Calculated properties

SrPtAuAl5 (space group Imm2, orthorhombic) / r2SCAN meta-GGA / shear modulus G 55.4 GPa / Young's modulus E 138 GPa / Poisson's ratio 0.24 / crystal density 6.63 g/cm³ / bulk modulus B 89.6 GPa / universal elastic anisotropy (AU) 0.06